Calculated properties

An O atom (bonded to 1 In, 1 Ga and 1 Zn; 3.33 Å from the defect) at an O vacancy holding one H (charge -1; as H on metal; the missing O was bonded to 2 In and 1 Zn; nearest metals Zn at 1.4 Å, Ga at 1.5 Å, In at 2.4 Å, Zn at 2.9 Å and Zn at 3.5 Å) in amorphous InGaZnO4 quenched at 3 K/ps was studied in r2SCAN (remark: such values missed their lab check; a learned potential made the glass; metals trap two of the electrons, and in HSE06 such forms are almost never as stable as charge +1), where its ¹⁷O quadrupole coupling constant (C_Q) equals 5.19 MHz and its η_Q equals 0.51.